Calculated properties

compound & space group & case & functional & remark & magnetic moment per atom [μB/atom] & measured \\
\hline
Co3Ir & Pmm2 & - & PBEsol & - & 1.33 & - \\
rhombohedral IrCo & R-3m, #166 & +1.6% uniaxial strain along [11-20] & r2SCAN+rVV10 & not the ground state & 1.34 & - \\
rhombohedral CaFe2HfO6 & R32, #155 & at 6 GPa & PBEsol & - & 0.20 & - \\
hexagonal Mn2PI & P-6m2, #187 & - & vdW-DF-cx & not the ground state & 1.52 & - \\
triclinic Li4Cu3FeF12 & P-1, #2 & - & r2SCAN & - & 0.35 & - \\
tetragonal LaMn2Ge2 & I4/mmm, #139 & - & PBEsol & - & 0.77 & saturation moment per atom = 0.6 μB (ThCr2Si2 type, powder, 4.2 K, at 20 kOe, Faraday method) \\
tetragonal YFe4Al8 & I4/mmm, #139 & +1.6% biaxial strain in the (001) plane, other dimensions held & PBEsol & - & 0.41 & - \\
Cu2FeSnS4 & Fmm2 & +1.12% shear strain between [010] and [100] & PBEsol & - & 0.00 & - \\